Computed values

Task: estimate the r2SCAN+U result for Li2Ni3GaO8 (C2/m).
Answer: lithium electric field gradient (Vzz) -0.015 ×10²¹ V/m², quadrupole asymmetry parameter for lithium 0.18, magnitude of the Li quadrupole coupling constant 0.015 MHz, maximum lithium nuclear quadrupole resonance (NQR) frequency 0.007 MHz, gallium electric field gradient (Vzz) -5.03 ×10²¹ V/m² and quadrupole asymmetry parameter for gallium 0.60